Calculated properties

Calculations on the cyclic adsorbate C(CH3)(Si)CHCHCHCH on the Si termination of HfSi(210) (lattice constants a > c > b) with r2SCAN+rVV10//rev-vdW-DF2 (remark: the same calculation in rev-vdW-DF2 missed its lab check; some starts fell apart, so it may be short-lived) yield a formation energy relative to CH4(g), SiH4(g) and H2(g) of 6.64 eV.

Calculations on an N vacancy near the interface of SiO2 on the polar faces of GaN (1.3 Å into the GaN from interface 1, the Ga face, (0001), of GaN against SiO2, at a site bonded to 4 Ga, Fermi level at the VBM of GaN, against N2 molecules) with r2SCAN meta-GGA (remark: one site in one model; the defect moves or rebonds away from this site; includes a wider rearrangement of the stack; a lower state of another sort isn't counted; not converged with the cell's size; not checked against measurements) yield a formation energy of the defect with charge q = +3 of -1.58 eV.

Calculations on interstitial carbon near the 4H-SiC(1-100)/SiO2 interface (1.1 Å into the amorphous SiO2 from interface 1, bonded to 1 C + 1 O at charge +2, bonded to 1 O + 2 Si at charge -2, Fermi level at the VBM of 4H-SiC, against graphite) with r2SCAN meta-GGA (remark: one site in one model; includes a wider rearrangement of the stack; its rebonding leaves an atom further out short of a bond; the defect moves or rebonds away from this site; its depth differs with its charge; not checked against measurements) yield a formation energy of the defect with charge q = +1 of 2.56 eV.

With rev-vdW-DF2, we obtain for adsorbed Hf(NH3)Cl3 on Hf/N-terminated HfN(100) (remark: this method missed its lab check) an energy of formation from Hf(s), HCl(g), NH3(g) and H2(g) of -7.85 eV.

Calculations on near-interface In_Al in an a-Al2O3/a-InGa3Zn2O8 stack (0.9 Å into the amorphous Al2O3 from interface 1, at a site bonded to 6 O, Fermi level at the VBM of amorphous InGa3Zn2O8, against tetragonal In and fcc Al) with HSE06 hybrid DFT (remark: one site in one model; a hybrid's energy for a metal is a doubtful reference; not checked against measurements) yield a formation energy of the defect with charge q = 0 of 3.91 eV.

With HISS, we obtain for the Cl_O defect in a-In-Ga-O (In/Ga = 1/5) (mean over sites, Fermi level at the conduction band minimum, against ½Cl2 and ½O2) (remark: a learned potential made the glass; not checked against measurements; some of its traps are shallow in r2SCAN, and may ionise in a larger cell) a formation energy at charge -1 of 3.40 eV.

With r2SCAN meta-GGA, we obtain for a Ga vacancy near the interface of pseudomorphic Al0.25Ga0.75N on GaN(0001) (1.0 Å into the GaN from interface 1, the Ga face, (0001), of GaN against Al0.25Ga0.75N, at a site bonded to 4 N, Fermi level at the VBM of GaN, against α-Ga) (remark: one site in one model; a broken-symmetry spin state; not checked against measurements) a formation energy of the defect with charge q = +1 of 7.38 eV.

Calculations on SiCl on Si-terminated tetragonal WSi2(112) with 14.5 preadsorbed Si atoms/nm² (1.24 nm² cell) with rev-vdW-DF2 (remark: this method missed its lab check on clean surfaces; the surface itself rearranges; the layer rearranges into a lower form than its reference; the search may have missed a lower arrangement of the layer) yield a formation energy relative to SiH4(g), HCl(g) and H2(g) of -1.53 eV and a change in adsorption energy relative to the clean surface (positive = weaker binding) of -0.41 eV.